First-principles data

At the r2SCAN+U level, Al3Ni4Li3O10 (space group P2/m, No. 10) shows a formation energy of -2.3 eV per atom.
At the r2SCAN+U level, CrCoSr2O5 (space group Pmc2_1, No. 26) shows a formation energy of -2.4 eV per atom.
According to PBE, Be13Cu2Sc3 (space group P6/mmm, No. 191) has a formation energy of -0.2 eV per atom.
According to r2SCAN, TlKI2 (space group Cm, No. 8) has a formation energy of -1.2 eV per atom.
According to PBE, LaAgOS (space group P4/nmm, No. 129) has a formation energy of -2.0 eV per atom.
According to r2SCAN+rVV10, scheelite-type KIO4 has a formation energy of -0.8 eV per atom. Measurements on KIO4 (I41/a) find a formation enthalpy of -467.2 kJ/mol (298 K).
According to r2SCAN, LuCs3Cl6 (space group Fm-3m, No. 225) has a formation energy of -2.4 eV per atom.
According to r2SCAN+rVV10, LaSrBaI7 (space group C2/m, No. 12) has a formation energy of -1.8 eV per atom.